Simulation summary

With LDA on r²SCAN+rVV10 geometries, we obtain for Mg(Hf) substitutional point defect at the 180° domain wall with (010) wall plane in FE orthorhombic Pca2_1 HfO$_2$ (DW type: tetragonal pattern conserved with no polar-layer offset, charge: -2, defect position in nonpolar parent cell: (0, 0, 0), DW area per defect: 53 Å², DW motion: O stays in its cation tetrahedron) (remark: not checked against measurements; uncorrected for its images' field, which can attract the wall) a maximum cumulative energy rise as the domain wall passes the defect, easier direction of 0.450 eV and an overall DW propagation barrier across the defect site (harder direction) of 0.473 eV.
With HSE06 on r²SCAN+rVV10 geometries, we obtain for Mg in place of Zn paired with a vacancy of O at the 180° domain wall on (21-30) in wurtzite ZnO (an IDB* with a kink every 2½ cells, whose step moves those kinks, charge 0, defect at (0.333, 0.667, 0) and (-0.333, 0.333, 0) of the non-polar parent's cell, one defect per 89 Å² of wall) (remark: not checked against measurements) a maximum cumulative energy rise as the domain wall passes the defect, easier direction of 0.640 eV, an overall DW propagation barrier across the defect site (harder direction) of 0.640 eV and an E$_b$ of the pristine domain wall (same wall area) of 0.486 eV.
With HSE06 on r²SCAN+rVV10 geometries, we obtain for La substituting for Hf paired with an O vacancy at the 180° domain wall on (100) in polar orthorhombic (Pca2₁) HfO$_2$ (tetragonal mode flipped across the wall, polar layers aligned, charge state +1, fractional positions (0, 0, 0) and (-0.25, -0.25, 0.25) in the non-polar parent cell, O site of coordination 3, 1 defect per 51 Å² of wall, O passing through the cation plane as the wall moves) (remark: not checked against measurements; the wall slides freely from some places; a well on the path isn't counted; uncorrected for its images' field, which can attract the wall) a maximum cumulative energy rise as the domain wall passes the defect, easier direction of 1.283 eV and an overall DW propagation barrier across the defect site (harder direction) of 1.407 eV.
With HSE06 on r²SCAN+rVV10 geometries, we obtain for La substituting for Hf paired with an O vacancy at the 180° domain wall on (110) in polar orthorhombic (Pca2₁) Hf$_{0.5}$Zr$_{0.5}$O$_2$ (tetragonal pattern inverted, polar layers in registry, alternating cation planes along c, charge state +1, defect components at fractional (0, 0, 0) and (0.25, -0.25, -0.25) of the non-polar parent, O site with 3-fold coordination, 74 Å² of wall area per defect, wall motion with oxygen crossing the cation plane) (remark: not checked against measurements; the defect changes its form as the wall passes; a layer can be half reversed, so the wall's places are only nominal; the wall slides freely from some places; depends on the cell's width; uncorrected for its images' field, which can attract the wall) a maximum cumulative energy rise as the domain wall passes the defect, easier direction of 1.092 eV and an overall DW propagation barrier across the defect site (harder direction) of 1.535 eV.